At the ωB97M-V//r2SCAN+rVV10 level, the reaction In* + 3 F* + 2 Al(CH3)3(g) → In vacancy + InF(CH3)2(g) + 2 AlF(CH3)2(g) at a top In atom (originally bonded to 3 O and 3 F) on fluorinated (111) surface of cubic bixbyite In<sub>2</sub>O<sub>3</sub>, 3.4 F atoms/nm² (A = 1.78 nm² per surface cell) (remark: r2SCAN+rVV10 missed its lab check on which materials etch) shows an overall energy of reaction per atom etched of 3.64 eV.
At the ωB97M-V//r2SCAN+rVV10 level, the reaction Zr* + 4 F* + 2 C2H6(g) → Zr vacancy + ZrF2(C2H5)2(g) + 2 HF(g) at a top Zr atom (originally bonded to 6 F) on β-ZrF<sub>4</sub> (100) surface (A = 1.54 nm² per surface cell) (remark: r2SCAN+rVV10 missed its lab check on which materials etch) shows an overall energy of reaction per atom etched of 8.42 eV.
According to RPBE//r2SCAN+rVV10, the reaction La* + 3 F* + DME(g) → La vacancy + LaF3(DME)(g) (DME = 1,2-dimethoxyethane) at a top La atom (originally bonded to 9 F) on LaF3(0001) (1.33 nm² cell) (remark: not checked against measurements) has an overall energy of reaction per atom etched of 2.17 eV.
According to RPBE//r2SCAN+rVV10, the reaction Mn* + 2 Cl* + Hacac(g) → Mn vacancy + MnCl(acac)(g) + HCl(g) at a top Mn atom (originally bonded to 5 Cl) on MnCl<sub>2</sub> (10-14) (A = 1.58 nm² per surface cell) (remark: r2SCAN+rVV10 missed its lab check on which materials etch) has an overall energy of reaction per atom etched of 1.11 eV.
According to RPBE//r2SCAN+rVV10, the reaction Ni* + 2 Cl* + CF3COOH(g) → Ni vacancy + NiCl(CF3COO)(g) + HCl(g) at a top Ni atom (originally bonded to 5 Cl) on NiCl<sub>2</sub> (10-14) (A = 1.44 nm² per surface cell) (remark: r2SCAN+rVV10 missed its lab check on which materials etch) has an overall energy of reaction per atom etched of 1.89 eV.
According to ωB97M-V//r2SCAN+rVV10, the etch reaction AlF3(s) + N2H4(g) → AlF3(N2H4)(g) of bulk solid phase of AlF<sub>3</sub> (R-3c) (remark: only r2SCAN+rVV10 has a lab check's verdict) has an overall energy of reaction per atom etched of 1.45 eV.
According to RPBE//r2SCAN+rVV10, the etch reaction CuCl2(s) + H2(g) → CuHCl(g) + HCl(g) of bulk solid phase of CuCl<sub>2</sub> (C2/m) (remark: only r2SCAN+rVV10 has a lab check's verdict) has an overall energy of reaction per atom etched of 1.67 eV.
At the rev-vdW-DF2//r2SCAN+rVV10 level, the reaction Hf* + 4 F* + 2 SiBr4(g) → Hf vacancy + HfF2Br2(g) + 2 SiFBr3(g) at a top Hf atom (originally bonded to 6 F) on non-crystalline HfF<sub>4</sub> (A = 1.39 nm² per surface cell) (remark: r2SCAN+rVV10 missed its lab check on which materials etch; one site of one small amorphous model) shows an overall energy of reaction per atom etched of 1.71 eV.
According to HSE06-D3(BJ)//r2SCAN+rVV10, the reaction Ga* + 3 F* + 2 HBr(g) → Ga vacancy + GaFBr2(g) + 2 HF(g) at a top Ga atom (originally bonded to 3 F and 2 O) on β-Ga<sub>2</sub>O<sub>3</sub>(010) slab with a fluorinated surface holding 11.6 F per nm² (A = 1.37 nm² per surface cell) (remark: r2SCAN+rVV10 missed its lab check on which materials etch; the surface is metastable, as it has a lower form) has an overall energy of reaction per atom etched of 3.12 eV.
At the r2SCAN+rVV10 level, the reaction Ga* + 3 F* + 2 pyridine(g) → Ga vacancy + GaF3(py)2(g) (py = pyridine) at a top Ga atom (originally bonded to 5 F) on GaF<sub>3</sub>(01-12) at its fivefold site (A = 2.01 nm² per surface cell) (remark: not checked against measurements) shows an overall energy of reaction per atom etched of 1.96 eV.
At the HSE06-D3(BJ)//r2SCAN+rVV10 level, the reaction Al* + 3 F* + 3 SiI4(g) → Al vacancy + AlI3(g) + 3 SiFI3(g) at a top Al atom (originally bonded to 2 O and 2 F) on amorphous-phase Al<sub>2</sub>O<sub>3</sub>, θ(F) = 7.2 nm⁻² (A = 1.11 nm² per surface cell) (remark: r2SCAN+rVV10 missed its lab check on which materials etch; one patch of a glass that a learned potential made; the surface is metastable, as it has a lower form) shows an overall energy of reaction per atom etched of 2.65 eV.
At the r2SCAN+rVV10 level, the reaction Hf* + 4 F* + Al(CH3)3(g) → Hf vacancy + HfF3(CH3)(g) + AlF(CH3)2(g) at a top Hf atom (originally bonded to 6 F) on non-crystalline HfOF<sub>2</sub> (A = 1.39 nm² per surface cell) (remark: this method missed its lab check on which materials etch; one site of one small amorphous model) shows an overall energy of reaction per atom etched of 3.06 eV.
At the HSE06-D3(BJ)//r2SCAN+rVV10 level, the etch reaction MgF2(s) + Hhfac(g) → MgF(hfac)(g) + HF(g) of bulk solid phase of MgF<sub>2</sub> (P42/mnm) (remark: only r2SCAN+rVV10 has a lab check's verdict) shows an overall energy of reaction per atom etched of 3.31 eV.
According to ωB97M-V//r2SCAN+rVV10, the reaction Zn* + 2 F* + 2 Ga(NMe2)3(g) → Zn vacancy + Zn(NMe2)2(g) + 2 GaF(NMe2)2(g) at a top Zn atom (originally bonded to 4 F and 1 O) on fluorinated wurtzite ZnO (10-10) surface with an F coverage of 11.9 nm⁻² (A = 1.34 nm² per surface cell) (remark: r2SCAN+rVV10 missed its lab check on which materials etch; the last uptake includes an O atom's return to its site; the surface is metastable, as it has a lower form) has an overall energy of reaction per atom etched of 2.54 eV.
At the r2SCAN+rVV10 level, the etch reaction InF3(s) + 3 HNMe2(g) → In(NMe2)3(g) + 3 HF(g) of bulk solid phase of InF<sub>3</sub> (R-3c) shows an overall energy of reaction per atom etched of 5.47 eV.
At the HSE06-D3(BJ)//r2SCAN+rVV10 level, the reaction La* + 3 Cl* + Hhfac(g) → La vacancy + LaCl2(hfac)(g) + HCl(g) at a top La atom (originally bonded to 8 Cl) on LaCl3(10-10) (1.96 nm² cell) (remark: r2SCAN+rVV10 missed its lab check on which materials etch) shows an overall energy of reaction per atom etched of 4.53 eV.
At the RPBE//r2SCAN+rVV10 level, the reaction Zr* + 4 F* + 4 Ga(NMe2)3(g) → Zr vacancy + Zr(NMe2)4(g) + 4 GaF(NMe2)2(g) at a top Zr atom (originally bonded to already come out onto the surface, 6.4 Å from its site, and has 6 F) on ZrO<sub>2</sub>(-111) (monoclinic, fluorinated surface, 18.0 F/nm²) (on a reconstructed surface, cell area 1.33 nm²) (remark: r2SCAN+rVV10 missed its lab check on which materials etch; the surface has many rebuilt forms, and lower ones may exist; the surface is metastable, as it has a lower form) shows an overall energy of reaction per atom etched of 2.59 eV.
According to rev-vdW-DF2//r2SCAN+rVV10, the reaction Sn* + 4 F* + Ga(NMe2)3(g) → Sn vacancy + SnF3(NMe2)(g) + GaF(NMe2)2(g) at a top Sn atom (originally bonded to 6 F) on SnF4(001) (1.65 nm² cell) (remark: r2SCAN+rVV10 missed its lab check on which materials etch) has an overall energy of reaction per atom etched of 2.84 eV.
According to RPBE//r2SCAN+rVV10, the etch reaction ZnF2(s) + 2 HBr(g) → ZnBr2(g) + 2 HF(g) of bulk solid phase of ZnF<sub>2</sub> (P42/mnm) (remark: only r2SCAN+rVV10 has a lab check's verdict) has an overall energy of reaction per atom etched of -0.28 eV.
According to RPBE//r2SCAN+rVV10, the reaction Hf* + 4 F* + 3 SiBr4(g) → Hf vacancy + HfFBr3(g) + 3 SiFBr3(g) at a top Hf atom (originally bonded to 5 F and 1 O) on amorphous-phase HfO<sub>2</sub>, θ(F) = 6.7 nm⁻² (A = 1.19 nm² per surface cell) (remark: r2SCAN+rVV10 missed its lab check on which materials etch; one patch of a glass that a learned potential made; the surface is metastable, as it has a lower form) has an overall energy of reaction per atom etched of 0.83 eV.
According to rev-vdW-DF2//r2SCAN+rVV10, the reaction Y* + 3 F* + 3 CH4(g) → Y vacancy + Y(CH3)3(g) + 3 HF(g) at a top Y atom (originally bonded to 3 O and 3 F) on fluorinated (111) surface of cubic bixbyite Y<sub>2</sub>O<sub>3</sub>, 3.1 F atoms/nm² (A = 1.94 nm² per surface cell) (remark: r2SCAN+rVV10 missed its lab check on which materials etch) has an overall energy of reaction per atom etched of 15.98 eV.
According to ωB97M-V//r2SCAN+rVV10, the reaction Sn* + 4 F* + H2(g) → Sn vacancy + SnHF3(g) + HF(g) at a top Sn atom (originally bonded to 5 O and 1 F) on SnO<sub>2</sub>(110) (rutile, fluorinated, F coverage 9.3 nm⁻²) (A = 1.29 nm² per surface cell) (remark: r2SCAN+rVV10 missed its lab check on which materials etch; sensitive to the slab's thickness) has an overall energy of reaction per atom etched of 5.98 eV.
At the RPBE//r2SCAN+rVV10 level, the etch reaction Ru(s) + Hhfac(g) → Ru(hfac)(g) + 0.5 H2(g) of bulk Ru (P63/mmc) (remark: only r2SCAN+rVV10 has a lab check's verdict; another spin state is close in energy) shows an overall energy of reaction per atom etched of 4.25 eV.
At the r2SCAN+rVV10 level, the reaction Sc* + 3 F* + CH4(g) → Sc vacancy + ScF2(CH3)(g) + HF(g) at a top Sc atom (originally bonded to 5 F) on ScF3(100) at its fivefold site (1.62 nm² cell) (remark: this method missed its lab check on which materials etch; the vacancy's form may be peculiar to r2SCAN+rVV10) shows an overall energy of reaction per atom etched of 8.07 eV.